DFT results

According to r²SCAN, intermetallic Mn4Ni5 in I4/mmm (remark: not the ground state) has a net moment of 2.02 μB/atom.
According to TPSS, Y3Pt2Hg3 in P-62m has a density of states within about 0.2 eV of the Fermi level of 0.625 states/eV per atom.
At the PBEsol level, intermetallic LaHg2Cd in Fm-3m shows an energy of formation of -0.53 eV/atom.
According to r²SCAN, HfCuGe (hafnium copper germanide) in P63/mmc has a mean distance to the nearest neighbour of 2.530 Å.
According to HSE06, SrTaH7 (strontium tantalum hydride) in P21/m (at 6 GPa) has a calculated band gap of 2.16 eV.
According to PBEsol, rock-salt ZnS in Fm-3m (-2.4% biaxial strain in the (001) plane, other dimensions held) has a reflectance at 589 nm of 29.77 %, a refractive index at 589 nm of 3.402, an extinction coefficient at 589 nm of 0.009, a refractive index at 193 nm of 1.475 and an extinction coefficient at 193 nm of 2.550. When unstrained ZnS (sphalerite, F-43m) is measured, the refractive index is 2.37 (at 589 nm, mineral).
According to r2SCAN+SOC, TaVMo in Imma has a density of states within about 0.2 eV of the Fermi level of 0.458 states/eV per atom.
According to r²SCAN, InGaB2P4 in C2 (C2 order) has a mean electron mass of 0.27 m_e.